Calculations on rhombohedral FeBi2LaO6 in R3, rhombohedral with r²SCAN yield a largest spin moment on one atom of 4.084 μB.